Task: estimate the DFT (LDA) result for a 2D slab of Pt3S2Te3Se (remark: doubtful: it includes the strain energy of another functional's geometry).
Answer: energy of mixing from Pt3S2Se4 and Pt3S2Te4 as such sheets 7.354 meV/atom